formula & space group & case & theory & remark & result \\
\hline
AlH$_2$Cl* → AlH$_2$* + Cl* on the Al-terminated NiAl(100) surface & - & - & optB88-vdW//rev-vdW-DF2 & this method puts whole depositions too far uphill & reaction energy relative to isolated adsorbed species, without coadsorbate interactions -0.20 eV \\
In-Ga-O in the amorphous phase (In:Ga at. ratio 1:5) & - & In atom (neighbours O at 2.01, 2.05, 2.12, 2.14 and 2.35 Å; nearest metal Ga at 2.99 Å; 5.05 Å from the defect) at an O vacancy with one H 3.1 Å away (charge 0; as a hydroxyl; the missing O was bonded to 1 In and 2 Ga; the metals nearest to the vacant site are Ga at 1.5 Å, Ga at 1.5 Å, Ga at 3.0 Å, In at 3.0 Å and In at 3.4 Å) & r2SCAN meta-GGA & not checked against measurements; a learned potential made the glass; this method's Ga and In couplings were 30 to 70% too small in two measured radicals; the isotropic part lacks core polarization; this form is never the stable one in HSE06 & Fermi contact term for ¹¹⁵In 271 MHz; ¹¹⁵In A-tensor principal value (smallest by absolute value) 269 MHz; A$_{mid}$(¹¹⁵In) (hyperfine principal value of intermediate magnitude) 271 MHz; principal ¹¹⁵In hyperfine coupling constant of greatest magnitude 272 MHz \\
HCl adsorbed on clean Ge(100)-p(2×2) with tilted dimers, 0.8 molecules nm⁻² & - & 1.28 nm² cell & rev-vdW-DF2//r2SCAN+rVV10 & r2SCAN+rVV10 missed its lab check on level shifts & vacuum level offset between the modified and unmodified surfaces (modified minus unmodified), referenced to the bulk-like region of the slab 0.28 eV \\
the aqueous cleavage of the Si-N bond of SiF3-N(SiH3)2 (a cluster model of silicon nitride) by HF2⁻ & - & 6 further explicit waters, etchant at 1 mol/L, an alternative to the lowest path found, associative path & PBE0-D3(BJ)/SMD//B3LYP-D4 & this method missed its lab check; rough, as a constrained structure stands in for a saddle; ωB97M-V's Si-N barriers are far below those from measured etch rates & Gibbs energy of activation at 25 °C taken as the largest increase from the reactants or any preceding minimum 40.5 kJ/mol \\
gaseous HfEtCl2 & - & name: dichloro(ethyl)hafnium & G0W0@ωB97X-D3(BJ)//ωB97X-D3(BJ) & not checked against measurements & binding energy of the occupied level numbered 7 from the HOMO, degenerate sets counted once 13.3 eV; binding energy of the occupied level numbered 8 from the HOMO, degenerate sets counted once 13.6 eV; binding energy of the occupied level numbered 9 from the HOMO, degenerate sets counted once 14.9 eV; binding energy of the occupied level numbered 10 from the HOMO, degenerate sets counted once 15.5 eV; binding energy of the occupied level numbered 11 from the HOMO, degenerate sets counted once 20.2 eV; binding energy of the occupied level numbered 12 from the HOMO, degenerate sets counted once 24.0 eV \\
ZnO:Na,Ga (16.7 and 16.7 cat%, respectively), layered hexagonal structure with the layers fixed flat & - & stress-free, one quasi-random Zn32Na8Ga8O48 cell & r2SCAN+rVV10 & - & effective coordination number of Zn 4.3; mean Zn bond length 2.023 Å; effective coordination number of Na 4.9; mean Na bond length 2.215 Å; effective coordination number of Ga 4.5; mean Ga bond length 1.923 Å \\
aqueous Ga(OH)$_2$(H$_2$O)-AsH$_2$ + HF reaction (Ga–As cleavage, GaAs cluster model) & - & 1 further explicit water, etchant at 1 mol/L, a path on which the metal first binds the new group & DLPNO-CCSD(T)/CBS//B3LYP-D4 plus ωB97M-V/SMD solvation & this method missed its lab check; in ωB97M-V/SMD it lies below a neighboring minimum, so is no barrier from that side; includes the metal's uptake of water; the metal may hold too few waters & TS3 free energy vs. free reactants (Ga-As bond rupture, 25 °C) 2.2 kJ/mol \\
gas-phase ligand exchange PtH(CH3)2Cp + SiH4 → PtH2(CH3)Cp + SiH3CH3 & - & - & ωB97M-V//ωB97X-D3(BJ) & not checked against measurements & enthalpy change of the reaction at 298 K -63.4 kJ/mol; reaction free energy ΔG at 100 °C and 1 bar -66.9 kJ/mol; reaction free energy ΔG at 200 °C and 1 bar -68.1 kJ/mol; reaction free energy ΔG at 300 °C and 1 bar -69.4 kJ/mol; reaction free energy ΔG at 400 °C and 1 bar -70.7 kJ/mol \\
NbBr$_5$ adsorbed on Si-terminated NbSi$_2$(10-12) precovered with 9.8 H per nm² & - & 1.53 nm² cell & RPBE//rev-vdW-DF2 & the same calculation in rev-vdW-DF2 missed its lab check on clean surfaces; the surface itself rearranges; the layer rearranges into a higher form than its reference, and a lower one may exist; it may split as it lands; an adsorbed state may be short-lived & change in adsorption energy relative to the clean surface (positive = weaker binding) 1.50 eV \\
AlN(10-10) with one OH on each top Al and one H on each top N & - & recoil ejection of N from the surface, kick along the outward normal to the N atom, which has 4 N-Al bonds to the surface and lies 3.08 Å below the highest atom, 0.93 nm² cell at 0 K & HSE06 on r2SCAN geometries & not checked against measurements & neutral N removal energy at frozen geometry 11.57 eV \\
wurtzite Al$_{0.67}$Sc$_{0.33}$N(0001) film sandwiched between two Mo(110) electrodes under short-circuit boundary conditions & - & 8 cation planes thick, ordered alloy with zigzag chains of the rarer cation, bcc Mo strained to fit the film, single domain, with Ti in place of the metal of the electrode's first plane at its top interface, polarized away from the top interface, at the interface that the polarization points away from & r2SCAN+rVV10 & not checked against measurements & N$_{contacts}$/A for Sc(film)–Ti(electrode) 15.7 per nm²; minimum distance between Sc in the film and Ti in the electrode 2.72 Å; average Sc(film)–Ti(electrode) bond length 3.26 Å \\
3C-SiC & F-43m & B on C's site, net spin 2 μB at charge +1 and 1 μB at charge 0 & DD-r2SCAN & - & mass-weighted structural difference ΔQ = (Σ m$_i$ ΔR_i²)^½ between charge states +1 and 0 0.80 amu^½ Å; maximum ionic displacement between the +1 and 0 charge states 0.08 Å \\
In-Ga-O in the amorphous phase (In:Ga at. ratio 2:1) & - & O atom (bonded to 3 In and 1 Ga at 1.93 to 2.25 Å), defect-free, quenched sample 4 & r2SCAN meta-GGA & such values missed their lab check; a learned potential made the glass & C_Q(¹⁷O) 2.32 MHz; η (EFG) 0.70 \\
gaseous TeCl(NHtBu) & - & name: (tert-butylamido)chlorotellurium & ωB97M-V//ωB97X-D3(BJ) & not checked against measurements; spin-contaminated & anion vertical electron detachment energy (VEDE) 3.00 eV \\
bare monoclinic HfO$_2$(-111) & - & reaction Si2H6 → SiH3* + SiH3* (dissociative adsorption), 1.31 nm² cell & rev-vdW-DF2//r2SCAN+rVV10 & not checked against measurements & adsorption energy E$_{ads}$ of the reactant (negative = exothermic) -0.84 eV; reaction energy ΔE (separated reactants → product) -1.25 eV \\
clean NiSi(010) slab (Miller indices referred to the Pnma cell with b shortest) & - & surface Ni atom (bonded to 5 Si, and to Ti of the adsorbate; 0.1 Å below the adsorbate-free surface's top heavy atom) beside reacted TiBr4 (split into Br3Ti (on Ni and Si) and Br (on Si)), coverage 0.89 per nm² & r2SCAN+rVV10 & the thin slab distorts; the surface is metastable, as it has a lower form; other products may be lower & shortest Ni-Si bond distance 2.30 Å; Ni-Si bond length (max) 2.57 Å; Ni–Ti bond length to the adsorbate 2.41 Å \\